DFT results

RaSiO₃ in P2₁2₁2₁, No. 19 | DFT (r2SCAN) | m_h* along b: 4.4 m₀ | a-axis hole mass m_h,a: 4.6 m₀ | c-axis hole effective mass: 9.5 m₀